PBE predicts that Mn3Fe3Sn2 (space group No. 187) has a DOS near EF (about ±0.4 eV) of 0.849 states/eV per atom, a DOS spin polarization near EF of 15.16 % and a maximum site-projected spin moment of 1.900 μ_B.
LDA gives ZrSnS2TeSe (space group No. 156) (m/n superlattice, m = 2, n = 2) a DOS near EF (about ±0.4 eV) of 0.208 states/eV per atom.